Simulation summary

Formula & Space group & System & Theory & Remark & Result \\
\hline
BiAlPt2Zr2 & No. 43 & point defect Ag_Pt, 1 in every 8 substituted & HSE06 & doubtful: it includes the strain energy of another functional's geometry & substitution energy 3.81 eV \\
Ta$_2$W$_4$PS$_9$Se$_2$ & P1 & widely separated impurity pair & HSE06+D3(BJ) & doubtful: it includes the strain energy of another functional's geometry & interaction energy of the pair (negative for attraction) 0.036 eV \\
GeSi2O6 & C2/c & - & HSE06 & - & formation energy -2.50 eV/atom \\
Sr2Pt2Sn & C2/c & (100) surface, 9.8 Å film & HISS & doubtful & density of states within about 0.2 eV of the Fermi level 0.279 states/eV per atom \\
BaIrGe(100) surface & P4/nmm & film thickness 4.2 Å & LDA & doubtful & density of states within about 0.2 eV of the Fermi level 0.893 states/eV per atom \\
YRe$_4$Si$_2$(001) surface & P4$_2$/mnm & film thickness 8.2 Å & PBEsol & - & work function 4.66 eV \\
ZrNbCo$_4$ & F$\bar{4}$3m & substitutional Sc impurity at the Zr site, substituted fraction x = 1/4 & PBEsol+DMFT & - & largest lasting moment of a d shell in the paramagnet 0.288 μB; largest instantaneous moment of a d shell 1.782 μB \\
WPt$_3$(100) surface & Pmmn & film thickness 6.8 Å & MS-PBEl & doubtful: it includes the strain energy of another functional's geometry & surface energy 2.09 J/m2 \\